We ran r2SCAN+rVV10 on Zn3Au2Sr (P6/mmm) and found that its Wad on sapphire(0001) (r²SCAN+rVV10) is 1.65 J/m2.
We ran r2SCAN+rVV10 on rock-salt hafnium nitride and found that its Wad on sapphire(0001) (r²SCAN+rVV10) is 1.60 J/m2.
When Bi2Pd2Sr (P2_1/m) is calculated with r2SCAN+rVV10, the Wad on sapphire(0001) (r²SCAN+rVV10) is 1.18 J/m2, the interfacial energy with sapphire(0001) (r2SCAN+rVV10) is 1.80 J/m2 and the r2SCAN+rVV10 adhesion-to-cohesion ratio on (0001) sapphire is 0.69.
When Sn2Mg5Sr (Immm) is calculated with r2SCAN+rVV10, the Wad on sapphire(0001) (r²SCAN+rVV10) is 1.41 J/m2 and the r2SCAN+rVV10 adhesion-to-cohesion ratio on (0001) sapphire is 0.83.